{"formula": "InGaZnO₄ (amorphous, low density, 5.53 g/cm³)", "case": "O atom (bonded to 1 In, 1 Ga and 1 Zn; 3.14 Å from the defect) at an O vacancy holding one H (charge +1; as H on metal; the missing O was bonded to 2 In, 1 Ga and 1 Zn; nearest metals Ga at 1.7 Å, Zn at 2.0 Å, In at 2.6 Å, In at 2.9 Å and Ga at 3.2 Å)", "xc": "DFT (r2SCAN)", "remark": "such values missed their lab check; a learned potential made the glass", "¹⁷O C_Q [MHz]": 5.77, "EFG tensor asymmetry": 0.13}